compound  space group  system  theory  remark  formation energy [eV]
CrTiHfN3 (chromium titanium hafnium nitride)  P3m1, no. 156  neutral Hf vacancy, 24-atom supercell, referenced to the pure elements  r²SCAN  not the ground state  2.08
Ti2PtPdGe2 (titanium platinum palladium germanide)  Pm, no. 6  neutral Pd-on-Pt antisite defect (site 3 of 4), 48-atom supercell, referenced to the pure elements  r²SCAN  -  0.90
SiS  -  neutral Si vacancy in a sheet, in the silicon-rich limit, using a cell of 48 atoms  MACE-MPA-0 (machine-learned potential)  -  1.66
LaPt6Ge3Si  P-6m2  neutral Ge vacancy, 33-atom cell, from the pure elements  HSE  doubtful: it includes the strain energy of another functional's geometry  1.55
Ga8TeSe5S2  P3m1, no. 156  neutral Se vacancy (site 5 of 5), 48-atom supercell, referenced to the pure elements  HSE06+D3(BJ)  doubtful: it includes the strain energy of another functional's geometry  3.47
YSc5InN7 (yttrium scandium indium nitride)  Cm, no. 8  neutral Li in an interstitial position, 28-atom supercell, referenced to the pure elements  r²SCAN  -  2.45
Al2In5N2P5  Imm2, no. 44  neutral H in an interstitial position, 28-atom supercell, referenced to the pure elements  DFT-LDA  doubtful: it includes the strain energy of another functional's geometry  1.10
V3TiC2P2  P3m1, no. 156  neutral vanadium vacancy (site 2 of 3), 32-atom supercell, referenced to the pure elements  r2SCAN+D3(BJ)  -  4.46
Ge2BiGaTe5  R3m, no. 160  neutral Ge-on-Bi antisite defect, 36-atom supercell, referenced to the pure elements  PET-OMAD-S (machine-learned potential)  doubtful: it includes the strain energy of another functional's geometry  0.43
Sc-Pt-Zn compound ScPt2Zn  I4/mmm, no. 139  neutral Pt-on-Sc antisite defect, 32-atom supercell, referenced to the pure elements  GGA-PBEsol  -  2.05
Ti5Ru6Sb (titanium ruthenium antimonide)  Immm, no. 71  neutral Ti vacancy (site 3 of 3), 24-atom supercell, referenced to the pure elements  HSE  doubtful: it includes the strain energy of another functional's geometry  4.13
Pt4Ti4GeSi3  R3m, no. 160  neutral Pt-on-Ti antisite defect (site 1 of 4), 36-atom supercell, referenced to the pure elements  HSE  doubtful: it includes the strain energy of another functional's geometry  4.32
CoSi4 (cobalt silicide)  P3_121, no. 152  neutral Co vacancy, in the silicon-rich limit, using a cell of 30 atoms  r²SCAN  -  2.92
La3Au3Zn8  P-1  neutral Zn-on-La antisite (17-fold site), 28-atom cell, from the pure elements  SG4  doubtful: it includes the strain energy of another functional's geometry  2.74
Ti-Au-Zn-Ga compound TiAuZnGa  Pmmm, no. 47  neutral Zn-on-Ga antisite defect, 32-atom supercell, referenced to the pure elements  BEEF-vdW  doubtful: it includes the strain energy of another functional's geometry  0.43
VW2TaS8 (vanadium tungsten tantalum sulfide)  P3m1, no. 156  neutral O in an interstitial position, 36-atom supercell, referenced to the pure elements  GGA-PBEsol  doubtful: it includes the strain energy of another functional's geometry  0.27
Y2Rh3Si (yttrium rhodium silicide)  P6_3/mmc, no. 194  neutral Rh vacancy, 36-atom supercell, referenced to the pure elements  SOGGA  doubtful: it includes the strain energy of another functional's geometry  2.77
LiHAlPO5  P-1  neutral Al vacancy (site 1 of 2), 36-atom cell, from the pure elements  r2SCAN+rVV10  -  13.90
Mn3GaVSe8 (manganese gallium vanadium selenide)  R3m, no. 160  neutral Ga-on-Mn antisite defect, 26-atom supercell, referenced to the pure elements  GGA-PBEsol  doubtful  0.26
Mg2PbF6 (magnesium lead fluoride)  P-31m, no. 162  neutral F vacancy, 27-atom supercell, referenced to the pure elements  WC  doubtful: it includes the strain energy of another functional's geometry  5.88
Zr-Ni-Al compound Zr2NiAl8  P4/mmm, no. 123  neutral Al vacancy (site 2 of 3), 33-atom supercell, referenced to the pure elements  DFT-LDA  doubtful: it includes the strain energy of another functional's geometry  1.39
Pt4NiCuAl9  Cm  neutral Al vacancy (site 1 of 9), 45-atom cell, from the pure elements  PET-OMat-S (machine-learned potential)  -  1.64
BaFeP  P4/nmm  neutral P vacancy, 24-atom cell, from the pure elements  SevenNet-0 (machine-learned potential)  doubtful: it relaxed to a cell whose proportions differ from the given one's by over 8%  4.04
Ga3InTe2Se2  P3m1, no. 156  neutral Ga-on-Te antisite defect (site 1 of 4), 48-atom supercell, referenced to the pure elements  DFT-LDA  doubtful: it includes the strain energy of another functional's geometry  2.18